Calculated properties

Q: What does SevenNet-l3i5 (machine-learned potential) give for the (11-20) surface of LiAuSn (P63/mmc) (4.7 Å film)?
A: The surface energy σ is 0.42 J/m².

Q: What does r2SCAN meta-GGA give for a (001) slab of YP (yttrium phosphide) (#225) (slab thickness = 8.4 Å)?
A: The surface energy σ is 0.82 J/m².

Task: estimate the r2SCAN meta-GGA result for the (11-20) surface of GeSi3C3Sn (P3m1) (5.0 Å film).
Answer: surface energy σ 1.25 J/m²

Task: estimate the BLYP result for a (101̄0) slab of ZrTi₂N₃ (#164) (slab thickness = 5.3 Å) (remark: doubtful: it includes the strain energy of another functional's geometry).
Answer: surface energy σ 2.31 J/m²

Q: What does PET-OMAD-S (machine-learned potential) give for a (010) slab of ZrTiSi₂ (#11) (slab thickness = 5.6 Å)?
A: The surface energy σ is 2.02 J/m².

Task: estimate the DFT (PBEsol) result for a (100) slab of WMo (#12) (slab thickness = 4.4 Å).
Answer: surface energy σ 3.22 J/m²

Q: What does DFT (PBEsol) give for the (110) surface of HfTiO4 (I41md) (7.1 Å film)?
A: The surface energy σ is 1.12 J/m².

Task: estimate the DFT-LDA result for the (11-20) surface of KBrF6 (R-3) (7.6 Å film) (remark: doubtful: it includes the strain energy of another functional's geometry).
Answer: surface energy σ 0.15 J/m²

Q: What does DFT (PBE) give for a (010) slab of YScIn₂N₄ (#8) (slab thickness = 6.6 Å) (remark: doubtful: it includes the strain energy of another functional's geometry)?
A: The surface energy σ is 1.75 J/m².

Q: What does PET-OMAD-S (machine-learned potential) give for the (11-20) surface of InGaAlP3 (P3m1) (8.0 Å film)?
A: The surface energy σ is 0.80 J/m².

Task: estimate the DFT (PBEsol) result for the (010) surface of In2O3 (Pbcn) (11.1 Å film).
Answer: surface energy σ 1.43 J/m²

Task: estimate the DFT (PBE) result for a (110) slab of half-Heusler LuNiSb (#216) (slab thickness = 6.6 Å) (remark: doubtful: it includes the strain energy of another functional's geometry).
Answer: surface energy σ 1.30 J/m²

Q: What does MACE-MPA-0 (machine-learned potential) give for the (111) surface of fluorite-type Al2Cu (Fm-3m) (16.5 Å film)?
A: The surface energy σ is 1.14 J/m².

Task: estimate the DFT (PBE) result for a (0001) slab of hcp cadmium (slab thickness = 5.6 Å) (remark: doubtful: it includes the strain energy of another functional's geometry).
Answer: surface energy σ 0.24 J/m²
Measurements on Cd (phase not stated) find a mean surface energy of 0.67 J/m² (573 K).

Task: estimate the DFT (PBEsol) result for the (11-20) surface of Co2PBr (P-6m2) (8.0 Å film).
Answer: surface energy σ 0.76 J/m²

Task: estimate the DFT-LDA result for a (001) slab of C54 titanium disilicide (slab thickness = 6.4 Å).
Answer: surface energy σ 2.28 J/m²